{"compound": "Mg2Ni3P", "space_group": "R-3m, No. 166", "method": "PBEsol", "remark": "not checked against measurements", "squared Drude plasma energy (along a) [eV²]": 13.3, "squared Drude plasma energy (along c) [eV²]": 48.4}
{"compound": "gas-phase dissociative electron attachment e⁻ + ZrCl3(OSiMe3) → ZrCl3⁻ + OSiMe3", "method": "ωB97M-V//ωB97X-D3(BJ)", "remark": "not checked against measurements; a ground state's spin is unsure", "thermochemical threshold energy at 0 K [eV]": 4.34}
{"compound": "HfSiO4", "space_group": "I4_1/amd, No. 141", "system": "pair made of F at the O position and a H interstitial, charge 0, atom: O with 1 Si at 1.65 Å and 2 Hf at 2.09 to 2.15 Å, 2.2 Å from the defect", "method": "HSE06 ΔSCF on r2SCAN geometries", "remark": "such values missed their lab check", "core-level O 1s binding-energy shift (relative to the perfect crystal) [eV]": -0.51}
{"compound": "gaseous GeMe3(SMe)", "system": "name: (methanethiolato)trimethylgermane", "method": "ωB97M-V//ωB97X-D3(BJ)", "S 3p share of the orbital emptied by vertical ionization [%]": 85, "C 2p share of the orbital emptied by vertical ionization [%]": 8, "H 1s share of the orbital emptied by vertical ionization [%]": 5, "root-mean-square radius of the orbital emptied by vertical ionization [Å]": 1.6}
{"compound": "MoO(NH)Cl2* decomposition to MoO(NH)Cl* + Cl* over Mo/N-terminated β-Mo2N(001)", "method": "harmonic transition-state theory on r2SCAN+rVV10//rev-vdW-DF2", "remark": "the same calculation in rev-vdW-DF2 missed its lab check on barriers; the program warned about an electronic state", "log10 of the forward rate constant in s⁻¹ (200 °C)": 9.2, "log10 of the forward rate constant in s⁻¹ (300 °C)": 9.9, "log10 of the forward rate constant in s⁻¹ (400 °C)": 10.3, "log10 of the backward rate constant in s⁻¹ (300 °C, per site at unit coverages)": 12.5}
{"compound": "α-PbO2-type TiO2 with 2 Ca for Ti and 2 O vacancies in 8 formula units", "system": "lowest-energy configuration found, zero stress", "method": "PBEsol", "remark": "the same calculation in r2SCAN+rVV10 missed its lab check; the rutile cell is probably only metastable; the rutile cell is partly reconstructed; the α-PbO2-type cell is probably only metastable; the α-PbO2-type cell is partly reconstructed; these methods wrongly put other TiO2 phases below rutile; the α-PbO2-type cell's phonons weren't tested", "energy relative to the rutile phase [meV per formula unit]": -80.7}
{"compound": "dissociation of adsorbed SiClF2 into adsorbed SiClF and an adsorbed F atom on Si-terminated IrSi(011) (axes b < a < c)", "method": "harmonic transition-state theory on RPBE//rev-vdW-DF2", "log10 of the forward rate constant in s⁻¹ (200 °C)": 8.9, "log10 of the forward rate constant in s⁻¹ (300 °C)": 9.5, "log10 of the forward rate constant in s⁻¹ (400 °C)": 9.9, "log10 of the backward rate constant in s⁻¹ (300 °C, per site at unit coverages)": 5.1}
{"compound": "amorphous HfO2 with 6.7 F/nm²", "system": "reaction Hf(hfac)2* + F* + Hhfac(g) → Hf(hfac)3* + HF(g) at a top Hf atom (originally bonded to 5 F and 1 O), in-plane supercell area: 1.19 nm2", "method": "r2SCAN+rVV10", "remark": "not checked against measurements; a state may be metastable; crowded by its periodic images; one patch of a glass that a learned potential made; the surface is metastable, as it has a lower form", "reaction energy of the ligand's uptake [eV]": -0.03}
{"compound": "interstitial Ru in a-SiN:H with 20 at.% H", "system": "cell average, taking the minimum-energy configuration from each cell", "method": "PBEsol on r2SCAN geometries", "remark": "not checked against measurements; the glass is a bond-switching model", "transition level above valence band (+2/+1) [eV]": 0.82, "transition level above valence band (+1/0) [eV]": 0.95}
{"compound": "gas-phase dissociative electron attachment e⁻ + Nb(NtBu)F2 → Nb(NtBu)F + F⁻", "method": "PBE0-D3(BJ)//ωB97X-D3(BJ)", "remark": "not checked against measurements", "thermochemical threshold energy at 0 K [eV]": 3.06}
{"compound": "WF6 adsorbed on the fluorinated wurtzite ZnO(10-10) surface with a surface F density of 11.9 nm⁻²", "system": "coverage 0.75 per nm², reacted: split into WF5 (on O and Zn) and F (on Zn), 1 W-F bond opened", "method": "ωB97M-V//r2SCAN+rVV10", "remark": "not checked against measurements; the surface is metastable, as it has a lower form; other products may be lower", "reactive adsorption energy from the gas (negative if exothermic) [eV]": -1.19}
{"compound": "RuOI2 + O⁺ + 2e⁻ channel in the electron ionization of gas-phase RuO2I2", "method": "CCSD(T)//ωB97X-D3(BJ)", "remark": "not checked against measurements; some of this molecule's thresholds have a large triples correction; a ground state's spin is unsure", "thermochemical threshold energy at 0 K [eV]": 17.77}
{"compound": "an O vacancy with added N near the interface of amorphous HfO2 on amorphous InGa3Zn2O8", "system": "2.5 Å into the amorphous InGa3Zn2O8 from interface 1", "method": "r2SCAN", "remark": "one site in one model; includes a wider rearrangement of the stack; a lower structure may be missing; its depth differs with its charge; not checked against measurements", "binding energy (positive if bound) relative to a free N atom (Fermi level at the VBM of amorphous InGa3Zn2O8) [eV]": 5.37, "binding energy (positive if bound) relative to a free N atom (Fermi level at mid-gap of amorphous InGa3Zn2O8) [eV]": 3.67}
{"compound": "amorphous Al2O3 between Ru(0001) electrodes", "system": "model's only Al atom bonded to four O and one Ru in the amorphous Al2O3 in a stack", "method": "PBEsol on r2SCAN geometries", "remark": "atoms' shifts narrowly missed their lab check; one small model of the interface; the stack has a lower, rebuilt form; the shift's zero is unsure by a few tenths of an eV; the frozen core made Al's shifts 12% off in test molecules", "initial-state Al 2p binding-energy shift (relative to the mean line 3 to 5.5 Å from the metal in the amorphous Al2O3) [eV]": -0.07}
{"compound": "free-standing ZrO2 slab (parent phase: cubic Fm-3m, orientation: (110), cation layers: 8)", "system": "each surface carrying 2 added H2O per 36 Å²", "method": "LDA on r2SCAN+rVV10 geometries", "remark": "the same calculation in r2SCAN+rVV10 missed its lab check; the film left that phase as it relaxed, and what it became depends on the search; rough, as the bare film leaves this phase", "energy change from the bare film (per H2O taken up, negative if favorable) [eV]": -1.965}
{"compound": "reaction cyclo[C(CH2CH3)(Si)CHCHCHCH]* → (EtCp)* + Si* on Si-terminated NiSi2(111)", "method": "RPBE//rev-vdW-DF2", "activation barrier from the adsorbed reactant [eV]": 0.72}